Formula & Symmetry & Method & Energy of formation [eV per atom] \\
\hline
LaPt4Bi & F-43m, #216 & r²SCAN & -0.70 \\
HfAl2Ge & I4/mmm, #139 & r²SCAN & -0.38 \\
Y4N2Te2S & C2/m, #12 & r²SCAN & -1.92 \\
Cs2RbCd2Br7 & I4/mmm & r2SCAN+rVV10 & -1.56 \\
V2CrRh & P4/mmm, #123 & r²SCAN & -0.22 \\
Pd4Cu3Ge & I4/mmm, #139 & r²SCAN & -0.27 \\
ZnP4O11 & P21/c & r²SCAN & -2.18 \\
Y4GaTeS2 & P2/m, #10 & r²SCAN & -1.68 \\
ScPtZn3 & P21/m & r²SCAN & -0.60 \\
scheelite-type LiEuF4 & - & r²SCAN & -3.72 \\
CaPtSi & P21/c, #14 & r²SCAN & -1.05 \\
Ag2PbRhF8 & P2/m, #10 & r²SCAN & -1.77 \\